DFT results

Compound & Symmetry & Functional & Theoretical density [g/cm^3] & E_hull (compound itself excluded from the hull) [meV/atom] & Cohesive energy of the solid [eV atom⁻¹] & Density of states at the Fermi energy [per eV per atom] \\
\hline
Si₂Te & Cmcm, #63 & r2SCAN+rVV10 & 3.93 & 53 & 4.05 & 0.08 \\